Within PBE, La2 O6 Ru1 Ti1 (P4/mmm) (remark: doubtful: it includes the strain energy of another functional's geometry) is found to have a formation energy from the elements of -2.6 eV atom⁻¹.